r2SCAN gives HfZrRh2Bi2 [Pm] a calculated Eg^dir of 0.95 eV and a calculated electronic band gap Eg with SOC included of 0.95 eV.

HSE06 gives SnP2O6 [Cc] a calculated Eg^dir of 5.20 eV, a calculated electronic band gap Eg with SOC included of 4.93 eV and a calculated direct band gap with SOC of 5.15 eV.

HSE06 gives Y(CH3ON)2(HCO2)3 [C2] a calculated Eg^dir of 6.50 eV and a calculated electronic band gap Eg with SOC included of 6.44 eV.

HSE06 gives Cm(OH)2F [P21/m] a calculated Eg^dir of 5.68 eV and a calculated electronic band gap Eg with SOC included of 4.86 eV.

HSE06 predicts that Ba2AsBr [R-3m] has a calculated Eg^dir of 1.78 eV and a calculated electronic band gap Eg with SOC included of 1.75 eV.

GW (G0W0 from r²SCAN) predicts that Ti2V2O7 [C2/m] has a calculated Eg^dir of 1.92 eV, a calculated electronic band gap Eg with SOC included of 1.89 eV, a quasiparticle residue at the top of the valence band of 0.66 and a quasi-particle pole strength at the conduction band bottom of 0.66.

r²SCAN+rVV10 gives Cs2InAlSe4 [C2] a calculated Eg^dir of 2.79 eV.

HSE06 gives AgAuF6 [P312] a calculated Eg^dir of 1.54 eV, a calculated electronic band gap Eg with SOC included of 1.45 eV and a calculated direct band gap with SOC of 1.51 eV.

HSE06 predicts that C12H12N2O4 [Cc] has a calculated Eg^dir of 4.52 eV and a calculated electronic band gap Eg with SOC included of 4.45 eV.

r²SCAN+rVV10 predicts that InSb2Se4Cl [C2/m] has a calculated Eg^dir of 1.37 eV and a calculated electronic band gap Eg with SOC included of 1.20 eV.

HSE06 gives KAl2VO6 [C2/c] a calculated Eg^dir of 4.64 eV and a calculated electronic band gap Eg with SOC included of 4.61 eV.

HSE06 gives K2TiOSe2 [C2/m] a calculated Eg^dir of 3.07 eV and a calculated electronic band gap Eg with SOC included of 2.97 eV.

HSE06 gives CoTcO4Br [P-1] a calculated Eg^dir of 2.19 eV.

HSE06 predicts that Na2SiP2 [Ibam] has a calculated Eg^dir of 2.03 eV and a calculated electronic band gap Eg with SOC included of 1.57 eV.

HSE06 gives Ba2CeTa2N6 [I4/mmm] a calculated Eg^dir of 1.92 eV, a calculated electronic band gap Eg with SOC included of 1.61 eV and a calculated direct band gap with SOC of 1.88 eV.

HSE06 gives GdTbCl6 [C2] (remark: 4f levels left out) a calculated Eg^dir of 5.90 eV.